Computed values

Q: What does DFT-r2SCAN give for Cu1 S2 V1 (space group P6_3/mmc, no. 194)?
A: The shear modulus is 39.8 GPa, the Young's modulus is 102 GPa, the Poisson's ratio is 0.28, the ρ_calc is 4.52 g/cm3, the inverse volume compressibility is 61.2 GPa and the universal elastic anisotropy index is 5.0.

Task: estimate the r2SCAN+rVV10 result for Cs5Tl2Br12 (space group P-1).
Answer: distance to the convex hull 109 meV atom⁻¹, cohesive energy per atom 2.67 eV per atom, ρ_calc 4.23 g/cm3 and formation enthalpy with spin-orbit coupling -1.281 eV per atom

Task: estimate the DFT-r2SCAN result for Ca2 P3 Rh3 (space group Immm, no. 71).
Answer: average Ca Bader charge 1.41 e, average Rh Bader charge -0.42 e and average P Bader charge -0.53 e

Q: What does DFT-r2SCAN give for Heusler Ni2ZrSn?
A: The elastic stiffness constant C11 is 205 GPa, the elastic stiffness constant C12 is 141 GPa and the elastic stiffness constant C44 is 76.5 GPa.

Task: estimate the DFT-r2SCAN result for B4 Ca1 Mo1 (space group P6/mmm, no. 191) (remark: metallic, and in good metals electrons carry most of the heat).
Answer: B/G 1.02, longitudinal elastic wave velocity (v_l) 9.69 km/s, shear wave velocity 6.31 km/s, average elastic wave velocity v_m 6.92 km/s, Debye temperature θ_D 955 K and minimum lattice thermal conductivity 2.7 W/m·K

Task: estimate the DFT-r2SCAN result for La2 Sn2 Zn1 (space group C2/m, no. 12).
Answer: formation energy per atom -0.77 eV per atom

Task: estimate the DFT-r2SCAN result for Ba1 In1 (space group Cmcm, no. 63).
Answer: unscreened Drude ħω_p 2.02 eV, smallest principal Drude plasma energy ħω_p 1.91 eV, lowest plasmon energy 9.54 eV, total solar absorptance of an opaque surface 46 %, daylight transmission at 10 nm thickness 22 % and hyperbolic bandwidth 0.00 eV

Task: estimate the DFT-r2SCAN result for Mn1 Na3 Se6 Zr2 (space group C2/m, no. 12).
Answer: net spin moment 0.00 Bohr magnetons per atom